the reaction Si2H6* → 2 SiH3* on Ni-terminated δ-Ni2Si(100) (axes b < a < c) precovered with 2.9 CH2CHCH2 per nm², 1.05 nm² cell by RPBE//rev-vdW-DF2 (remark: the layer rearranges into a higher form than its reference, and a lower one may exist; it may split as it lands; only an estimate, as no saddle converged) => activation energy from the adsorbed reactant 0.84 eV
Al–CH3 bond cleavage in Al(acac)(CH3)2* giving Al(acac)(CH3)* + CH3* on Mo(321), acac: acetylacetonate by rev-vdW-DF2 (remark: this method missed its lab check) => activation energy from the adsorbed reactant 0.16 eV, TS energy vs. gas-phase reactant -3.43 eV
reaction Ru(cymene)(tmm)* → Ru(cyclo[C(CH(CH3)2)CHCHC(CH2)CHCH])(tmm)* + H* on Ru(0001) precovered with 3.8 NH per nm², 1.59 nm² cell, cymene: p-cymene, tmm: trimethylenemethane by optB88-vdW//rev-vdW-DF2 (remark: the same calculation in rev-vdW-DF2 missed its lab check on clean surfaces' barriers) => activation energy from the adsorbed reactant 0.33 eV, change in apparent activation energy relative to the clean surface, both measured from the gas phase 0.71 eV
elementary step Ir(hfac)(CO)2* → Ir(CF3C(O)CC(CF3)O)(CO)2* + H* on C2H5-precovered Ir(111) (4.3 C2H5/nm²), 1.61 nm² cell, hfac: hexafluoroacetylacetonate by optB88-vdW//rev-vdW-DF2 (remark: the same calculation in rev-vdW-DF2 missed its lab check on clean surfaces' barriers; the barrier may be too high, as the path starts above the reactants' lowest state) => activation energy from the adsorbed reactant 1.76 eV, change in apparent activation energy relative to the clean surface, both measured from the gas phase 1.57 eV